RPBE on rescaled rev-vdW-DF2 geometries run on inward hopping of H at the W (100) facet, 1.2 H atoms per nm², from the lowest-energy adsorption site to the lowest-energy subsurface site at depth ≤ 2.15 Å (remark: the same calculation in rev-vdW-DF2 missed its lab check) finished: overall activation barrier E_a (not ZPE-corrected) = 1.68 eV